Computed values

Ge4SSeTe2 [Pm] / rev-vdW-DF2 / avg. interlayer spacing: 11.37 angstrom
SnGeS2Se2 [Pm] / r2SCAN+D3(BJ) / avg. interlayer spacing: 6.031 angstrom
Bi2Sb2Se3TeS2 [Pm] / PBE+D3(BJ) / avg. interlayer spacing: 9.509 angstrom
TiSnS2Se2 [P2/m] / PBE+D3(BJ) / avg. interlayer spacing: 5.687 angstrom
HfMoS4 [Pm] / PBE+D3(BJ) / avg. interlayer spacing: 5.858 angstrom
WMo2S3Se3 [Cm] / PBE+D3(BJ) / avg. interlayer spacing: 6.163 angstrom
In6TeSSe4 [Cm] / PBE+D3(BJ) / avg. interlayer spacing: 12.81 angstrom
Sc2Sb2S3Te3 [Cm] / PBE+D3(BJ) / avg. interlayer spacing: 9.672 angstrom
ordered Hf0.5Zr0.5Se3 [Pm] / PBE+D3(BJ) / avg. interlayer spacing: 9.252 angstrom
MoPtS3Se [Pm] / rVV10 / avg. interlayer spacing: 6.218 angstrom
ordered MoS1.5Se0.5 [Cm] / PBE+D3(BJ) / avg. interlayer spacing: 6.128 angstrom
In6Te3Se2S [Cm] / PBE+D3(BJ) / avg. interlayer spacing: 13.27 angstrom
VSnSe4 [P2/m] / PBE+D3(BJ) / avg. interlayer spacing: 5.672 angstrom
HfSnS2Te2 [Pm] / PBE+D3(BJ) / avg. interlayer spacing: 6.376 angstrom
ZrTiTe4 [P2/m] / PBE+D3(BJ) / avg. interlayer spacing: 6.444 angstrom
HfPtS4 [P2/m] / PBE+D3(BJ) / avg. interlayer spacing: 5.630 angstrom
ordered InTe0.5Se0.5 [Cm] / PBE+D3(BJ) / avg. interlayer spacing: 8.560 angstrom
ordered Mg0.5Zn0.5Cl2 [P2/m] / PBE+D3(BJ) / avg. interlayer spacing: 5.831 angstrom
Hf2ZrNb2S10 [Cm] / PBE+D3(BJ) / avg. interlayer spacing: 5.726 angstrom
WMoS2Te2 [Pm] / PBE+D3(BJ) / avg. interlayer spacing: 6.484 angstrom
BeCl2 [P-3m1], ultrathin sheet, 3L / PBE+D3(BJ) (remark: doubtful) / avg. interlayer spacing: 5.757 angstrom
1T'-MoTe2 / PBE+D3(BJ) / avg. interlayer spacing: 6.616 angstrom
alpha-Hg2MoO4 [C2/c] / r2SCAN+rVV10 / avg. interlayer spacing: 5.788 angstrom
TiSnSe4 [P2/m] / PBE+D3(BJ) / avg. interlayer spacing: 5.837 angstrom
Sn3PtSe8 [C2/m] / rev-vdW-DF2 / avg. interlayer spacing: 5.919 angstrom
Bi2Sb2SeTe5 [Cm] / PBE+D3(BJ) / avg. interlayer spacing: 9.961 angstrom
SnPtSe4 [P2/m] / PBE+D3(BJ) / avg. interlayer spacing: 5.345 angstrom
MoO3-II [P21/m] / rev-vdW-DF2 / avg. interlayer spacing: 7.060 angstrom
WMo3Se2Te6 [Pm] / PBE+D3(BJ) / avg. interlayer spacing: 13.13 angstrom
Mg2SnBr6 [C2/m] / PBE+D3(BJ) / avg. interlayer spacing: 6.359 angstrom
BiSbS3 [Cm] / PBE+D3(BJ) / avg. interlayer spacing: 8.821 angstrom
InGa5Se6 [Cm] / r2SCAN+D3(BJ) / avg. interlayer spacing: 8.102 angstrom